3C-SiC (space group F-43m), Ni on Si's site, charge +2, no free-carrier scattering, 1e20 defects/cm³ by r2SCAN + T-matrix and Boltzmann transport (remark: this method missed its lab check on dopants that give free carriers; may not be converged in the phonon mesh) => lattice thermal conductivity at 300 K (with only the defect's mass change) 311 W/(m K)
w-AlN, interstitial Ni (Ni(i)), 1 × 10^20 defects per cm^3, each with charge +2 and 2 unpaired electrons, no scattering by free carriers, mean over crystal directions by r2SCAN + T-matrix and Boltzmann transport (remark: this method missed its lab check on dopants that give free carriers; the defect's scattering is probably a little low; leaves out scattering by the defect's spin or reorientation) => lattice thermal conductivity at 300 K (with only the defect's force-constant change, as if it had no mass) 221 W/(m K)